First-principles data

1. monoclinic ordered Ba0.5Sr0.5O2 [C2/m, #12], (100) facet: r2SCAN electron affinity at the semilocal level 1.32 eV, E_vac − E_VBM (semilocal DFT) 4.61 eV